Computed values

HSE06-D3(BJ)//r²SCAN+rVV10 gives the reaction O-H* + MoCl5 → O-MoCl4* + HCl at a full inhibitor layer of CF3COOH (bound by CF3COOH + OH* → C2O2F3* + H2O; 3.4 per nm²), less one molecule per cell, on amorphous SiO2 with 4.1×10¹⁴ OH/cm² (1.45 nm² surface unit cell) (remark: not checked against measurements; one patch of a glass that a learned potential made; the slab has a lower form) an apparent activation energy relative to the separated reactants of 0.40 eV, an activation energy Ea referenced to the adsorbed state of 1.18 eV, a shift of the transition-state energy by the inhibitor, inhibited less uninhibited surface, each at its best site of 0.91 eV, a ΔE, separated reactants → adsorbed products of 0.03 eV and a ΔE, separated reactants → separated products of -0.18 eV.